Simulation summary

DFT (r2SCAN) predicts that CsKCd2Cl4Br2 (space group I4/mmm) has an electron effective mass m* of 0.25 m_0.
DFT (r2SCAN) predicts that Be₃Hg₂ZnS₆ (space group P3m1) has an electron effective mass m* of 0.26 m_0.